Simulation summary

formula & space group & system & method & remark & result \\
\hline
SnZn$_{3}$Pt$_{4}$Ca$_{2}$ & P$\bar{4}$m2 & In atom occupying a Zn lattice site ($\mathrm{In_{Zn}}$) (5-fold site), 1 out of 12 & DFT (PBEsol) & - & DOS near E$_{F}$ (about ±0.4 eV) 0.363 states/eV per atom \\
BiAg$_{3}$Se$_{4}$ & C2/m & S atom occupying a Se lattice site ($\mathrm{S_{Se}}$) (next to 4 Ag and 2 Bi), 1 out of 16 & DFT (PBEsol) & - & DOS near E$_{F}$ (about ±0.4 eV) 0.403 states/eV per atom \\
AuCaSrSi$_{3}$ & Fmmm & Sb atom occupying a Si lattice site ($\mathrm{Sb_{Si}}$) (site 1 of 2), 1 out of 12 & r2SCAN meta-GGA & - & DOS near E$_{F}$ (about ±0.4 eV) 0.226 states/eV per atom \\
TiVRu & I4mm & - & r2SCAN meta-GGA & - & DOS near E$_{F}$ (about ±0.4 eV) 0.497 states/eV per atom \\
CuGeAsS & R3m & P substituting for As, 12.5% P & HISS & - & DOS near E$_{F}$ (about ±0.4 eV) 0.006 states/eV per atom \\
Pt3Al & Pm-3m & Pd substituting for Al, 6.25% Pd & DFT (PBEsol) & - & DOS near E$_{F}$ (about ±0.4 eV) 0.660 states/eV per atom \\
Ta3Si4 & I4/mmm & - & r2SCAN meta-GGA & - & DOS near E$_{F}$ (about ±0.4 eV) 0.402 states/eV per atom \\
TiMo5Al2 & R-3m & - & r²SCAN+SOC & - & DOS near E$_{F}$ (about ±0.4 eV) 1.071 states/eV per atom \\
Hf2PdZnGe2 & Pmc21 & Au substituting for Zn, 1 in 4 & HSE06 hybrid DFT & - & DOS near E$_{F}$ (about ±0.4 eV) 0.367 states/eV per atom \\
CuNi$_{3}$Co$_{6}$ & Amm2 & neutral missing Ni atom ($\mathrm{v_{Ni}}$) (next to 8 Co, 2 Cu and 2 Ni), simulation box of 30 atoms & HSE06 hybrid DFT & - & DOS near E$_{F}$ (about ±0.4 eV) 0.286 states/eV per atom; spin polarisation near the Fermi level -26.33 %; total spin magnetic moment of the cell 42.03 μB; largest on-site spin moment 2.191 μB \\
AlZr$_{3}$C$_{2}$ MAX phase & - & - & AM05 & - & DOS near E$_{F}$ (about ±0.4 eV) 0.319 states/eV per atom \\
ScSrP & P4/nmm & Cl atom occupying a P lattice site ($\mathrm{Cl_{P}}$), 1 out of 8 & HSE06 hybrid DFT & - & DOS near E$_{F}$ (about ±0.4 eV) 0.547 states/eV per atom \\
Ti$_{2}$Ge & I4/mcm & - & r²SCAN+SOC & - & DOS near E$_{F}$ (about ±0.4 eV) 0.570 states/eV per atom \\
dititanium carbide & I4$_{1}$/amd & Fe atom occupying a Ti lattice site ($\mathrm{Fe_{Ti}}$), 1 out of 16 & MVS & - & DOS near E$_{F}$ (about ±0.4 eV) 0.506 states/eV per atom; spin polarisation near the Fermi level 9.83 %; total spin magnetic moment of the cell 4.096 μB; largest on-site spin moment 2.642 μB \\
HfAuIn & P-6m2 & Cu substituting for Au, 1 in 12 & DFT (PBEsol) & doubtful & DOS near E$_{F}$ (about ±0.4 eV) 0.484 states/eV per atom \\
Pd$_{3}$Ba$_{4}$ & I$\bar{4}$3d & Li atom occupying a Pd lattice site ($\mathrm{Li_{Pd}}$), 1 out of 12 & r²SCAN+rVV10 & - & DOS near E$_{F}$ (about ±0.4 eV) 0.563 states/eV per atom \\
Ba2Pd5B4 & C2/m & Ga substituting for B (9-fold site), 1 in 12 & DFT (PBEsol) & - & DOS near E$_{F}$ (about ±0.4 eV) 0.320 states/eV per atom \\
TaSn$_{2}$VTe$_{5}$Se$_{3}$ & Pm & - & r2SCAN meta-GGA & - & DOS near E$_{F}$ (about ±0.4 eV) 0.447 states/eV per atom \\
Y$_{3}$GeTe$_{2}$ & P$\bar{3}$m1 & neutral interstitial B atom ($\mathrm{B_{i}}$), simulation box of 24 atoms & vdW-DF3-opt2 & - & DOS near E$_{F}$ (about ±0.4 eV) 0.378 states/eV per atom \\
TiMnGaC & P-6m2 & N substituting for C, 1 in 8 & r²SCAN+rVV10 & - & DOS near E$_{F}$ (about ±0.4 eV) 0.514 states/eV per atom; spin polarisation near the Fermi level 16.72 %; total spin magnetic moment of the cell 20.67 μB; largest on-site spin moment 3.024 μB \\
A15 trimolybdenum silicide & - & - & r²SCAN-L & - & DOS near E$_{F}$ (about ±0.4 eV) 0.489 states/eV per atom \\
TiNbCN & C2/m & W substituting for Ti (next to 5 C and 1 N), 1 in 12 & r²SCAN+rVV10 & - & DOS near E$_{F}$ (about ±0.4 eV) 0.381 states/eV per atom \\
filled skutterudite Pt$_{4}$ThGe$_{12}$ & - & Ag atom occupying a Pt lattice site ($\mathrm{Ag_{Pt}}$), 1 out of 8 & r2SCAN meta-GGA & - & DOS near E$_{F}$ (about ±0.4 eV) 0.398 states/eV per atom \\
Al$_{4}$GaPt & Fddd & neutral Pt interstitial ($\mathrm{Pt_{i}}$), simulation box of 24 atoms & DFT-LDA & - & DOS near E$_{F}$ (about ±0.4 eV) 0.222 states/eV per atom \\